Simulation summary

At the r2SCAN+rVV10 level, a substrate-free Hf0.5Zr0.5O2 film with a thickness of 8 cation layers, cut parallel to the (011) plane of the polar Pca21 crystal (c-axis polarization, Hf and Zr occupying alternate planes, 1×2 lateral cell, adsorbed F⁻ on the positive face and F on O sites on the negative face, each at a coverage of 1 per 75 Å²) (remark: not checked against measurements) shows a polar displacement in the film's middle as a share of the bulk's (along the bulk's direction) of 58 %, a polar displacement of the cations relative to the anions in the film's middle (in-plane magnitude) of 0.107 Å and a polar displacement of the cations relative to the anions in the film's middle (toward the positive face) of 0.134 Å.

According to r2SCAN+rVV10, a free-standing (101) film of 8 cation layers cut from polar orthorhombic (Pca21) HfO2 (polar axis c, with 2 × (O replaced by 2 F) on each face per 36 Å² cell) (remark: not checked against measurements; it may have no barrier to the lower form; only metastable) has a polar displacement in the film's middle as a share of the bulk's (along the bulk's direction) of 49 %, a polar displacement of the cations relative to the anions in the film's middle (in-plane magnitude) of 0.142 Å and a polar displacement of the cations relative to the anions in the film's middle (toward the positive face) of 0.061 Å.